At the DFT (PBEsol) level, LaPtAuAl5 (Imm2) shows a density of states within about 0.4 eV of the Fermi energy of 0.317 states/eV per atom.
According to HISS, hexagonal SrMg₆Zn₄ (P6̄m2, #187) has a density of states within about 0.4 eV of the Fermi energy of 0.309 states/eV per atom.